DFT results

Formula	System	Theory	Remark	O 1s XPS binding energy shift vs. the mean over O atoms in the defect-free film [eV]
a-InGaZnO4 (cooling rate 270 K/ps)	O atom (neighbours Ga at 1.83 Å (which has 4 O), Ga at 1.85 Å (4 O), In at 2.30 Å (3 O); 2.96 Å from the defect) at an O vacancy holding one H (charge -1; as H on metal; the missing O was bonded to 2 In and 1 Zn; nearest metals In at 1.9 Å, In at 2.0 Å, In at 2.6 Å, Ga at 3.2 Å and Ga at 3.3 Å)	LAK ΔSCF on r2SCAN geometries	not checked against measurements; a learned potential made the glass; metals trap two of the electrons, and in HSE06 such forms are almost never as stable as charge +1; includes a lasting rearrangement of the glass; without the cell's charged background, about 0.2 eV higher per unit of positive charge	0.30